First-principles data

With r2SCAN+rVV10, we obtain for t-phase ZrO2 (P42/nmc) with 12.5% Tm (cation-site basis) and 3.12% compensating O vacancies (O-site basis) (fully relaxed Zr28Tm4O62 supercell, one special quasi-random structure) a mean q_B(Tm) of 2.23 e, a mean q_B(Zr) of 2.69 e and a mean q_B(O) of -1.36 e. With r2SCAN+rVV10, we obtain for t-phase Hf0.5Zr0.5O2 (P42/nmc) with 18.8% Tm (cation-site basis) and 4.69% compensating O vacancies (O-site basis) (fully relaxed Hf13Zr13Tm6O61 supercell, one special quasi-random structure) (remark: nearer to cubic than to tetragonal) a mean q_B(Tm) of 2.22 e, a mean q_B(Hf) of 2.73 e, a mean q_B(Zr) of 2.70 e and a mean q_B(O) of -1.37 e.